Within RPBE//r2SCAN+rVV10, the reaction C4H7O* → C3H7* + CO* at a full inhibitor layer of butanal (bound by butanal → C4H7O* + ½ H2; 5.4 per nm²) on bare Pt(111) (1.67 nm² cell) (remark: r2SCAN+rVV10 missed its lab check on layers' densities and losses; the reference surface relaxed to a lower form) is found to have an activation energy of 2.09 eV.